Calculated properties

* CuFeBr₃I (space group P1): HSE calculated largest energy gap near the Fermi level 2.096 eV, calculated energy of the lowest unoccupied state relative to the highest occupied state 2.096 eV, largest local spin magnetic moment μ_spin 3.955 μB